formula; space group; case; theory; remark; orientationally averaged effective hole mass (harmonic average) [mₑ]
Ca2TiSnO6; Fm-3m; on the lattice of Pb2TiSnO6; PBEsol; doubtful; 1.065